- amorphous InGaZnO4 (cooled at 3 K/ps), Ga atom (bonded to 4 O; 2.70 Å from the defect) at interstitial H (charge -1; as H on metal; nearest metals In at 1.7 Å, Zn at 2.5 Å, Ga at 2.7 Å, Ga at 2.7 Å and Ga at 3.6 Å): HSE06 on r2SCAN geometries (remark: such values missed their lab check; a learned potential made the glass; usually not the lowest form at this charge; includes a lasting rearrangement of the glass) NQCC C_Q for Ga-71 36.6 MHz
- a-InGaZnO (In:Ga:Zn = 1:3:2), Ga atom (bonded to 4 O; to 5 O without the defect; 2.33 Å from the defect) at an O vacancy holding one H (charge +1; as H on metal; the missing O was bonded to 3 Ga and 1 Zn; nearest metals Ga at 1.8 Å, Ga at 2.2 Å, Ga at 2.3 Å, Zn at 2.3 Å and Ga at 2.9 Å): LAK on r2SCAN geometries (remark: such values missed their lab check; a learned potential made the glass) NQCC C_Q for Ga-71 10.9 MHz
- amorphous Ga-Zn-O with Ga:Zn = 1:1, Ga atom (bonded to 4 O; 2.46 Å from the defect) at interstitial H (charge -1; as H on metal; nearest metals Zn at 1.7 Å, Zn at 1.8 Å, Ga at 2.5 Å, Zn at 3.1 Å and Ga at 3.3 Å): DFT (r2SCAN) (remark: such values missed their lab check; a learned potential made the glass; usually not the lowest form at this charge) NQCC C_Q for Ga-71 11.4 MHz, EFG asymmetry parameter η 0.83
- amorphous In-Ga-O with In:Ga = 1:1, Ga atom (bonded to 4 O; 3.94 Å from the defect) at an O vacancy (charge 0; the missing O was bonded to 1 In and 2 Ga; nearest metals Ga at 1.5 Å, Ga at 1.6 Å, In at 2.3 Å, In at 3.5 Å and Ga at 3.6 Å): LAK on r2SCAN geometries (remark: such values missed their lab check; a learned potential made the glass; includes a lasting rearrangement of the glass; the sign means little, as η is near 1) NQCC C_Q for Ga-71 6.8 MHz
- a-InGaZnO (In:Ga:Zn = 2:2:1), Ga atom (bonded to 5 O at 1.85 to 2.11 Å), pristine, quenched model 4: HSE06 on r2SCAN geometries (remark: such values missed their lab check; a learned potential made the glass) NQCC C_Q for Ga-71 -15.1 MHz
- amorphous Ga-Zn-O with Ga:Zn = 5:1, Ga atom (bonded to 5 O; 3.11 Å from the defect) at an O vacancy holding one H (charge +1; as H on metal; the missing O was bonded to 3 Ga; nearest metals Ga at 2.0 Å, Ga at 2.4 Å, Ga at 2.5 Å, Ga at 3.1 Å and Zn at 3.5 Å): HSE06 on r2SCAN geometries (remark: such values missed their lab check; a learned potential made the glass) NQCC C_Q for Ga-71 -21.1 MHz
- a-InGaZnO (In:Ga:Zn = 3:1:2), Ga atom (bonded to 4 O; to 5 O without the defect; 2.29 Å from the defect) at an O vacancy (charge 0; the missing O was bonded to 2 In, 1 Ga and 1 Zn; nearest metals In at 1.5 Å, In at 1.7 Å, Ga at 2.3 Å, Zn at 2.9 Å and Ga at 3.4 Å): HSE06 on r2SCAN geometries (remark: such values missed their lab check; a learned potential made the glass; includes a lasting rearrangement of the glass) NQCC C_Q for Ga-71 11.3 MHz
- amorphous In-Ga-O with In:Ga = 1:5, Ga atom (with a share of the trapped electrons; neighbours O at 1.86, 1.88 and 1.89 Å; nearest metal Ga at 2.56 Å; 1.65 Å from the defect) at an O vacancy (charge 0; the missing O was bonded to 4 Ga; nearest metals Ga at 1.3 Å, Ga at 1.6 Å, Ga at 2.3 Å, Ga at 2.3 Å and Ga at 3.4 Å): HSE06 on r2SCAN geometries (remark: such values missed their lab check; a learned potential made the glass) NQCC C_Q for Ga-71 9.7 MHz, EFG asymmetry parameter η 0.34
- amorphous In-Ga-Zn oxide (In:Ga:Zn = 2:3:1), Ga atom (with a share of the trapped electrons; neighbours O at 1.92, 1.92, 1.96 and 2.02 Å; nearest metal Ga at 2.65 Å; 2.22 Å from the defect) at an O vacancy holding one H (charge -1; as H on metal; the missing O was bonded to 1 In and 2 Ga; nearest metals Ga at 2.0 Å, In at 2.1 Å, Ga at 2.2 Å, Ga at 2.6 Å and Ga at 3.4 Å): DFT (r2SCAN) (remark: such values missed their lab check; a learned potential made the glass; it may ionize in a larger cell; metals trap two of the electrons, and in HSE06 such forms are almost never as stable as charge +1) NQCC C_Q for Ga-71 16.2 MHz, EFG asymmetry parameter η 0.20
- amorphous Ga2O3, Ga atom (bonded to 5 O; 2.84 Å from the defect) at interstitial H (charge -1; as H on metal; nearest metals Ga at 1.6 Å, Ga at 2.0 Å, Ga at 2.7 Å, Ga at 2.8 Å and Ga at 3.2 Å): LAK on r2SCAN geometries (remark: such values missed their lab check; a learned potential made the glass; usually not the lowest form at this charge) NQCC C_Q for Ga-71 17.5 MHz
- a-InGaZnO (In:Ga:Zn = 5:1:3), Ga atom (bonded to 4 O; 2.45 Å from the defect) at interstitial H (charge -1; as a hydroxyl; nearest metals Ga at 2.4 Å, Ga at 2.5 Å, In at 2.6 Å, Zn at 3.0 Å and In at 3.1 Å): DFT (r2SCAN) (remark: such values missed their lab check; a learned potential made the glass; it may ionize in a larger cell; metals trap two of the electrons, and in HSE06 such forms are almost never as stable as charge +1; includes a lasting rearrangement of the glass; the sign means little, as η is near 1) NQCC C_Q for Ga-71 -16.3 MHz, EFG asymmetry parameter η 0.99
- a-InGaZnO (In:Ga:Zn = 1:1:4), Ga atom (bonded to 4 O at 1.82 to 1.87 Å) (the 3rd highest in coupling of 3 such), pristine, quenched model 2: HSE06 on r2SCAN geometries (remark: such values missed their lab check; a learned potential made the glass) NQCC C_Q for Ga-71 10.2 MHz